Calculated properties

Calculations on an O vacancy near the SiO2/Si0.75Ge0.25(110) interface, Si0.75Ge0.25 coherently strained to Si (4.3 Å from interface 1 in a-SiO2, coordinated by 2 Si) with HSE06 hybrid DFT (remark: one site in one model) yield a net magnetic moment (spin only) in charge state +1 of 1 Bohr magnetons, a closest Si–Si distance across the vacancy at charge +1 of 5.13 angstrom and a largest local magnetic moment by Hirshfeld analysis, on Si, charge state +1 of 0.67 Bohr magnetons.
With HSE06 hybrid DFT, we obtain for Zn substituting for Hf near the a-HfO2/a-InGaZn4O7 interface (5.9 Å from interface 1 in a-HfO2, coordinated by 6 O) (remark: one site in one model) a net magnetic moment (spin only) in charge state -2 of 0.00 Bohr magnetons, a distance from the Zn atom to its nearest bonded neighbor, O, in the -2 charge state of 1.940 angstrom and an IAO charge of the Zn atom, charge state -2 of 1.54 e.
With HSE06 hybrid DFT, we obtain for a Si dangling bond with three C back-bonds where N replaces the Si, near a SiO2/4H-SiC(11-20) interface (interface 2, depth 0.8 Å on the 4H-SiC side) (remark: one site in one model) a net magnetic moment (spin only) in charge state -1 of 1 Bohr magnetons, a distance from the N atom to its nearest bonded neighbor, C, in the -1 charge state of 1.479 angstrom, an IAO charge of the N atom, charge state -1 of -0.33 e and a largest local magnetic moment by Hirshfeld analysis, on N, charge state -1 of 0.51 Bohr magnetons.
With HSE06 hybrid DFT, we obtain for a complex of one arsenic vacancy and 2 hydrogen atoms near the interface of Al2O3 on the cation-terminated In0.5Ga0.5As(001) surface (interface 1 (cation-terminated upper (001) face of In0.5Ga0.5As under Al2O3), 2.0 Å into In0.5Ga0.5As) (remark: one site in one model) a net magnetic moment (spin only) in charge state +1 of 0.00 Bohr magnetons.
With HSE06 hybrid DFT, we obtain for O_i near the a-SiO2/a-InGaZnO4 interface (d = 1.8 Å from interface 1 into a-SiO2, bonding: 2 Si (q = +2), 2 Si (q = -2)) (remark: one site in one model) a net magnetic moment (spin only) in charge state 0 of 0.00 Bohr magnetons, a closest-neighbor bond length of the O atom, to another O, charge state 0 of 1.459 angstrom and an IAO charge of the O atom, charge state 0 of -0.47 e.
With HSE06 hybrid DFT, we obtain for a Si vacancy with added 2 H near the interface of Si3N4 on Si(001) (1.2 Å into the Si from interface 1) (remark: one site in one model) a net magnetic moment (spin only) in charge state -2 of 0.00 Bohr magnetons.
Calculations on the oxygen vacancy near the interface between HfO2 and In-terminated InP(001) (1.2 Å into the amorphous HfO2 from interface 1, the upper cation-terminated (001) face of InP against HfO2, at a site bonded to 2 Hf + 1 In) with HSE06 hybrid DFT (remark: one site in one model) yield a net magnetic moment (spin only) in charge state +1 of 1 Bohr magnetons, a shortest In–Hf separation across the vacancy, charge state +1 of 3.27 angstrom and a largest local magnetic moment by Hirshfeld analysis, on In, charge state +1 of 0.44 Bohr magnetons.
Calculations on missing O atom with 2 H atoms added, near the boundary of monoclinic HfO2(001) on amorphous SiO2 (z = 6.2 Å into amorphous SiO2, with z = 0 at interface 1) with HSE06 hybrid DFT (remark: one site in one model; its depth differs with its charge) yield a net magnetic moment (spin only) in charge state +1 of 1 Bohr magnetons and a largest local magnetic moment by Hirshfeld analysis, on Si, charge state +1 of 0.47 Bohr magnetons.
Calculations on interstitial O near the interface of Al2O3 on Ga-terminated GaAs(001) (0.5 Å into the GaAs from interface 2, the lower cation-terminated (001) face of GaAs against Al2O3, bonded to 1 As + 1 Ga at charge 0, bonded to 1 Al + 2 Ga at charge -2) with HSE06 hybrid DFT (remark: one site in one model; its depth differs with its charge) yield a net magnetic moment (spin only) in charge state -1 of 1 Bohr magnetons, a distance from the O atom to its nearest bonded neighbor, Al, in the -1 charge state of 1.821 angstrom, an IAO charge of the O atom, charge state -1 of -0.82 e and a largest local magnetic moment by Hirshfeld analysis, on As, charge state -1 of 0.62 Bohr magnetons.
Calculations on an N dangling bond backed by two Si and one Al, with the N replaced by Se, near the Si3N4/polar Al0.25Ga0.75N interfaces (amorphous Si3N4 on Al0.25Ga0.75N(0001) (metal polarity), interface 1, 1.1 Å into the Si3N4) with HSE06 hybrid DFT (remark: one site in one model) yield a net magnetic moment (spin only) in charge state +1 of 1 Bohr magnetons, a distance from the Se atom to its nearest bonded neighbor, Si, in the +1 charge state of 2.286 angstrom, an IAO charge of the Se atom, charge state +1 of -0.17 e and a largest local magnetic moment by Hirshfeld analysis, on N, charge state +1 of 0.43 Bohr magnetons.
Calculations on V_O–2F complex near the interface of a-ZrO2 on a-Al2O3 (z = 0.1 Å into amorphous Al2O3, with z = 0 at interface 1) with HSE06 hybrid DFT (remark: one site in one model; its depth differs with its charge) yield a net magnetic moment (spin only) in charge state 0 of 0.00 Bohr magnetons.
With HSE06 hybrid DFT, we obtain for a Si vacancy with added H near the interface of pseudomorphic Si0.75Ge0.25 on Si(001) (depth in Si0.75Ge0.25 = 3.4 Å, relative to interface 1) (remark: one site in one model) a net magnetic moment (spin only) in charge state -2 of 1 Bohr magnetons, a distance from the H atom to its nearest bonded neighbor, Si, in the -2 charge state of 1.487 angstrom, an IAO charge of the H atom, charge state -2 of -0.06 e and a largest local magnetic moment by Hirshfeld analysis, on Si, charge state -2 of 0.21 Bohr magnetons.
Calculations on interstitial H near the HfO2/GaN(0001) interface (depth 2.4 Å in GaN from interface 2 (N-polar (000-1) GaN/HfO2), q = +1: bonded to 1 N, q = -1: bonded to 3 Ga) with HSE06 hybrid DFT (remark: one site in one model; its depth differs with its charge) yield a net magnetic moment (spin only) in charge state +1 of 0.00 Bohr magnetons, a distance from the H atom to its nearest bonded neighbor, N, in the +1 charge state of 1.021 angstrom and an IAO charge of the H atom, charge state +1 of 0.30 e.
Calculations on an O vacancy with added NH near the interface of amorphous Al2O3 on amorphous SiO2 (1.2 Å into the amorphous Al2O3 from interface 1) with HSE06 hybrid DFT (remark: one site in one model; the passivant doesn't stay bonded at the defect) yield a net magnetic moment (spin only) in charge state +1 of 1 Bohr magnetons and a largest local magnetic moment by Hirshfeld analysis, on N, charge state +1 of 0.70 Bohr magnetons.
With HSE06 hybrid DFT, we obtain for B_Si associated with H near the interface between SiO2 and Si(001), model 3 (Si side of interface 1, d = 1.8 Å) (remark: one site in one model; the passivant doesn't stay bonded at the defect; its depth differs with its charge) a net magnetic moment (spin only) in charge state -1 of 1 Bohr magnetons and a largest local magnetic moment by Hirshfeld analysis, on B, charge state -1 of 0.41 Bohr magnetons.
With HSE06 hybrid DFT, we obtain for an adatom of Sn on free-standing monolayer 1T-PtSe2 (remark: such sites, shapes and spins missed their lab check) a net spin magnetic moment (q = -1) of 1 Bohr magnetons, a shortest Sn–Se bond length, charge state -1 of 2.63 angstrom, a height of tin above the surface atomic plane of the 2D layer (charge state -1) of 1.40 angstrom and an atomic charge of Sn by Bader partitioning, total charge -1 of 0.67 e.